PBE predicts that Heusler LuAu₂In has a density of states within about 0.2 eV of the Fermi level of 0.419 states/eV per atom and a mean Fermi velocity of 9.008 10⁵ m/s.